{"compound": "Mo2ReAlB2", "space_group": "I-4m2", "method": "time-dependent LDA", "energy of the dominant peak in the electron energy-loss spectrum from time-dependent DFT [eV]": 24.9}
{"compound": "C2H", "space_group": "P-3m1", "method": "time-dependent r2SCAN", "energy of the dominant peak in the electron energy-loss spectrum from time-dependent DFT [eV]": 27.6}
{"compound": "CaBe2Ge2-type GdIr2Si2", "method": "time-dependent LDA", "energy of the dominant peak in the electron energy-loss spectrum from time-dependent DFT [eV]": 20.5}
{"compound": "Ru3RhB6", "space_group": "P-6m2", "method": "time-dependent LDA", "energy of the dominant peak in the electron energy-loss spectrum from time-dependent DFT [eV]": 27.7}
{"compound": "SrAl4S7", "space_group": "P6_3", "method": "time-dependent r2SCAN", "energy of the dominant peak in the electron energy-loss spectrum from time-dependent DFT [eV]": 17.8}
{"compound": "TcNiIr", "space_group": "Cmcm", "method": "time-dependent r2SCAN", "energy of the dominant peak in the electron energy-loss spectrum from time-dependent DFT [eV]": 30.0}
{"compound": "Tc4Rh3B4", "space_group": "Fmmm", "method": "time-dependent LDA", "energy of the dominant peak in the electron energy-loss spectrum from time-dependent DFT [eV]": 27.9}
{"compound": "Al3PS6", "space_group": "R-3", "method": "time-dependent LDA", "energy of the dominant peak in the electron energy-loss spectrum from time-dependent DFT [eV]": 20.1}
{"compound": "IrAl3", "space_group": "P6_3/mmc", "method": "time-dependent LDA", "energy of the dominant peak in the electron energy-loss spectrum from time-dependent DFT [eV]": 18.9}
{"compound": "Cs2KLaCl6", "space_group": "Fm-3m", "method": "time-dependent LDA", "energy of the dominant peak in the electron energy-loss spectrum from time-dependent DFT [eV]": 22.5}
{"compound": "EuPt4B", "space_group": "P6/mmm", "method": "time-dependent LDA", "energy of the dominant peak in the electron energy-loss spectrum from time-dependent DFT [eV]": 32.0}
{"compound": "ReOsB4", "space_group": "P-6m2", "method": "time-dependent LDA", "energy of the dominant peak in the electron energy-loss spectrum from time-dependent DFT [eV]": 28.3}
{"compound": "LiRaCl3", "space_group": "P4/mbm", "method": "time-dependent LDA", "energy of the dominant peak in the electron energy-loss spectrum from time-dependent DFT [eV]": 23.1}
{"compound": "RbLaS2", "space_group": "R-3m", "method": "time-dependent LDA", "energy of the dominant peak in the electron energy-loss spectrum from time-dependent DFT [eV]": 25.1}
{"compound": "KSi2P3", "space_group": "P-4m2", "method": "time-dependent LDA", "energy of the dominant peak in the electron energy-loss spectrum from time-dependent DFT [eV]": 17.1}
{"compound": "A15 Nb3Al", "space_group": "Pm-3n", "method": "time-dependent LDA", "energy of the dominant peak in the electron energy-loss spectrum from time-dependent DFT [eV]": 19.4}